DFT results

When rhombohedral PdAu8Zn6 (R-3, #148) is calculated with SevenNet-0 (machine-learned potential), the elastic constant C44 is 9.22 GPa, the Poisson's ratio (Hill average) is 0.432, the longitudinal speed of sound in a polycrystal is 2.901 km/s, the transverse speed of sound in a polycrystal is 1.003 km/s and the elastic Debye temperature is 130.2 K.
When rhombohedral BaMgS2O8 (R-3, #148) is calculated with PBEsol, the elastic constant C44 is 40.93 GPa, the Poisson's ratio (Hill average) is 0.238, the longitudinal speed of sound in a polycrystal is 5.151 km/s, the transverse speed of sound in a polycrystal is 3.020 km/s and the elastic Debye temperature is 429.4 K.
When tetragonal Rh4Cu (I4/m, #87) is calculated with MACE-MPA-0 (machine-learned potential), the elastic constant C44 is 135.7 GPa, the Poisson's ratio (Hill average) is 0.308, the longitudinal speed of sound in a polycrystal is 5.705 km/s, the transverse speed of sound in a polycrystal is 3.007 km/s and the elastic Debye temperature is 418.5 K.
When Sr2CuSb (I4/mmm) is calculated with optB88-vdW, the elastic constant C44 is 18.70 GPa, the Poisson's ratio (Hill average) is 0.239, the longitudinal speed of sound in a polycrystal is 3.617 km/s, the transverse speed of sound in a polycrystal is 2.117 km/s and the elastic Debye temperature is 224.6 K.
We ran SevenNet-0 (machine-learned potential) on trigonal CdZn2STe2 (P3m1, #156) and found that its elastic constant C44 is 11.85 GPa, its Poisson's ratio (Hill average) is 0.353, its longitudinal speed of sound in a polycrystal is 3.508 km/s, its transverse speed of sound in a polycrystal is 1.672 km/s and its elastic Debye temperature is 183.5 K.
We ran LDA on rhombohedral CsRbO (R3m, #160) (remark: doubtful: it relaxed to a cell whose proportions differ from the given one's by over 8%) and found that its elastic constant C44 is 6.47 GPa and its Poisson's ratio (Hill average) is 0.307.
We ran SevenNet-0 (machine-learned potential) on tetragonal ZrNbGa (I4/mmm, #139) and found that its elastic constant C44 is 24.88 GPa and its Poisson's ratio (Hill average) is 0.429.
We ran PET-MAD-S 1.6 (machine-learned potential) on CsRbCaCl4 (I4mm) and found that its elastic constant C44 is 4.87 GPa, its Poisson's ratio (Hill average) is 0.300, its longitudinal speed of sound in a polycrystal is 3.383 km/s, its transverse speed of sound in a polycrystal is 1.809 km/s and its elastic Debye temperature is 184.5 K.
When trigonal Rb2YScS4 (P-3m1, #164) is calculated with PET-OMat-S (machine-learned potential), the elastic constant C44 is 24.55 GPa, the Poisson's ratio (Hill average) is 0.250, the longitudinal speed of sound in a polycrystal is 4.836 km/s, the transverse speed of sound in a polycrystal is 2.793 km/s and the elastic Debye temperature is 311.0 K.
We ran PET-MAD-S 1.6 (machine-learned potential) on tetragonal Sc2TiZn3 (P4/mmm, #123) and found that its elastic constant C44 is 57.19 GPa, its Poisson's ratio (Hill average) is 0.304, its longitudinal speed of sound in a polycrystal is 4.944 km/s, its transverse speed of sound in a polycrystal is 2.625 km/s and its elastic Debye temperature is 336.6 K.
We ran SevenNet-l3i5 (machine-learned potential) on tetragonal RhPdZnGa (P4mm, #99) and found that its elastic constant C44 is 39.30 GPa and its Poisson's ratio (Hill average) is 0.444.
We ran PET-OMat-S (machine-learned potential) on hexagonal La3NiIr2Zn3 (P-62m, #189) and found that its elastic constant C44 is 37.91 GPa, its highest zone-centre vibration of the computed cell is 166.1 cm⁻¹, its energy of mixing from LaIrZn and LaNiZn in the P-62m structure is -22.58 meV/atom, its Poisson's ratio (Hill average) is 0.350, its longitudinal speed of sound in a polycrystal is 3.623 km/s and its transverse speed of sound in a polycrystal is 1.741 km/s.
When hexagonal Cr4AuGaC2 (P-6m2, #187) is calculated with MACE-MPA-0 (machine-learned potential), the elastic constant C44 is 58.62 GPa, the Poisson's ratio (Hill average) is 0.322, the longitudinal speed of sound in a polycrystal is 5.529 km/s, the transverse speed of sound in a polycrystal is 2.835 km/s and the elastic Debye temperature is 417.9 K.
When rhombohedral ScBiTe3 (R3m, #160) is calculated with PET-OMAD-S+D3(BJ) (machine-learned potential), the elastic constant C44 is 38.98 GPa and the Poisson's ratio (Hill average) is 0.262.
When tetragonal KTlTe2 (I4/mcm, #140) is calculated with r²SCAN, the elastic constant C44 is 7.88 GPa, the Poisson's ratio (Hill average) is 0.259, the longitudinal speed of sound in a polycrystal is 2.343 km/s, the transverse speed of sound in a polycrystal is 1.335 km/s and the elastic Debye temperature is 134.2 K.
We ran PET-OMAD-S (machine-learned potential) on tetragonal LaGaAl3 (I4mm, #107) and found that its elastic constant C44 is 13.29 GPa, its Poisson's ratio (Hill average) is 0.382, its longitudinal speed of sound in a polycrystal is 4.392 km/s, its transverse speed of sound in a polycrystal is 1.917 km/s and its elastic Debye temperature is 237.2 K.
We ran MACE-MPA-0 (machine-learned potential) on tetragonal lanthanum orthoantimonate (I41/a, #88) and found that its elastic constant C44 is 33.19 GPa, its Poisson's ratio (Hill average) is 0.396, its longitudinal speed of sound in a polycrystal is 4.965 km/s, its transverse speed of sound in a polycrystal is 2.059 km/s and its elastic Debye temperature is 283.2 K.
We ran PET-OMat-S (machine-learned potential) on tetragonal TiTe4 (P4/mcc, #124) and found that its elastic constant C44 is 14.86 GPa, its Poisson's ratio (Hill average) is 0.220, its longitudinal speed of sound in a polycrystal is 3.020 km/s, its transverse speed of sound in a polycrystal is 1.809 km/s and its elastic Debye temperature is 192.8 K.
When CoNi2Al2 (I4/mmm) is calculated with EAM (force field) (remark: doubtful: it relaxed to a cell whose proportions differ from the given one's by over 8%), the elastic constant C44 is 129.8 GPa, the Poisson's ratio (Hill average) is 0.328, the longitudinal speed of sound in a polycrystal is 7.005 km/s, the transverse speed of sound in a polycrystal is 3.545 km/s and the elastic Debye temperature is 535.4 K.
We ran PET-OMat-S (machine-learned potential) on trigonal ZrMo2SiC4 (P3m1, #156) and found that its elastic constant C44 is 66.20 GPa, its Poisson's ratio (Hill average) is 0.330, its longitudinal speed of sound in a polycrystal is 7.004 km/s, its transverse speed of sound in a polycrystal is 3.530 km/s and its elastic Debye temperature is 501.0 K.
We ran PET-OMat-S (machine-learned potential) on tetragonal Zr5RhZn4 (P4/mmm, #123) and found that its elastic constant C44 is 38.92 GPa, its Poisson's ratio (Hill average) is 0.366, its longitudinal speed of sound in a polycrystal is 4.595 km/s, its transverse speed of sound in a polycrystal is 2.110 km/s and its elastic Debye temperature is 267.7 K.
We ran SevenNet-0 (machine-learned potential) on tetragonal Sc3Co2Pd (P4/mmm, #123) and found that its elastic constant C44 is 28.91 GPa, its Poisson's ratio (Hill average) is 0.409, its longitudinal speed of sound in a polycrystal is 5.202 km/s, its transverse speed of sound in a polycrystal is 2.038 km/s and its elastic Debye temperature is 271.5 K.
We ran MACE-MPA-0 (machine-learned potential) on Mg5Sc3 (I4/mmm) and found that its elastic constant C44 is 45.58 GPa, its Poisson's ratio (Hill average) is 0.270, its longitudinal speed of sound in a polycrystal is 5.961 km/s, its transverse speed of sound in a polycrystal is 3.346 km/s and its elastic Debye temperature is 390.4 K.
We ran PBEsol on Hg3Zn2Te5 (I-4m2) and found that its elastic constant C44 is 24.07 GPa, its Poisson's ratio (Hill average) is 0.332, its longitudinal speed of sound in a polycrystal is 3.071 km/s, its transverse speed of sound in a polycrystal is 1.542 km/s and its elastic Debye temperature is 162.7 K.
When rhombohedral Cu4Al3 (R3m, #160) is calculated with PET-OMat-S (machine-learned potential), the elastic constant C44 is 51.10 GPa, the Poisson's ratio (Hill average) is 0.325, the longitudinal speed of sound in a polycrystal is 5.426 km/s, the transverse speed of sound in a polycrystal is 2.766 km/s and the elastic Debye temperature is 387.6 K.
When AgAl6 (I4/mmm) is calculated with MACE-MPA-0 (machine-learned potential), the elastic constant C44 is 22.76 GPa, the Poisson's ratio (Hill average) is 0.368, the longitudinal speed of sound in a polycrystal is 5.538 km/s, the transverse speed of sound in a polycrystal is 2.533 km/s and the elastic Debye temperature is 333.3 K.
When Na2TaVSe4 (P-6m2) is calculated with MACE-MPA-0 (machine-learned potential), the elastic constant C44 is 29.42 GPa, the Poisson's ratio (Hill average) is 0.238, the longitudinal speed of sound in a polycrystal is 4.085 km/s, the transverse speed of sound in a polycrystal is 2.394 km/s and the elastic Debye temperature is 288.3 K.
We ran PET-MAD-S 1.6 (machine-learned potential) on trigonal Ba7Sr4Ca (P-3m1, #164) and found that its elastic constant C44 is 3.71 GPa, its Poisson's ratio (Hill average) is 0.301, its longitudinal speed of sound in a polycrystal is 2.028 km/s, its transverse speed of sound in a polycrystal is 1.081 km/s and its elastic Debye temperature is 92.53 K.
When rhombohedral CdGa4Bi4S (R3m, #160) is calculated with PET-OMAD-S (machine-learned potential), the elastic constant C44 is 14.30 GPa, the Poisson's ratio (Hill average) is 0.326, the longitudinal speed of sound in a polycrystal is 3.054 km/s, the transverse speed of sound in a polycrystal is 1.550 km/s and the elastic Debye temperature is 166.0 K.
When trigonal Ba3FeNb2O9 (P-3m1, #164) is calculated with SevenNet-l3i5 (machine-learned potential), the elastic constant C44 is 27.35 GPa, the highest zone-centre vibration of the computed cell is 759.8 cm⁻¹, the Poisson's ratio (Hill average) is 0.369, the longitudinal speed of sound in a polycrystal is 5.348 km/s, the transverse speed of sound in a polycrystal is 2.436 km/s and the elastic Debye temperature is 335.9 K.
We ran MACE-MPA-0 (machine-learned potential) on Hf2Ga5 (P4/mbm) and found that its elastic constant C44 is 58.66 GPa, its Poisson's ratio (Hill average) is 0.261, its longitudinal speed of sound in a polycrystal is 3.842 km/s, its transverse speed of sound in a polycrystal is 2.184 km/s and its elastic Debye temperature is 271.8 K.
We ran SevenNet-l3i5 (machine-learned potential) on rhombohedral BaSrTl2I6 (R3, #146) and found that its elastic constant C44 is 3.51 GPa, its Poisson's ratio (Hill average) is 0.416, its longitudinal speed of sound in a polycrystal is 1.879 km/s, its transverse speed of sound in a polycrystal is 0.712 km/s and its elastic Debye temperature is 64.74 K.